- CuZn8 in I4/mmm, No. 139: r²SCAN lattice parameter a 8.064 angstrom, length of lattice vector c 3.808 angstrom
- Zr2NbPt9 in P4/mmm, No. 123: SCAN (remark: doubtful: the average over energy may be far from the value at the Fermi level itself, and can even change the other way) electronic density of states near the Fermi level (within about 0.4 eV) 0.601 states/eV per atom
- Ti2WCu4Al(0 1 0) surface in P21/m, No. 11, 5.0 Å slab: r²SCAN work function φ 3.78 eV
- D022 TiAl3 in I4/mmm, Pd substituting for Al (site 2 of 2), 1 in 27: vdW-DF3-opt1 electronic density of states near the Fermi level (within about 0.4 eV) 0.548 states/eV per atom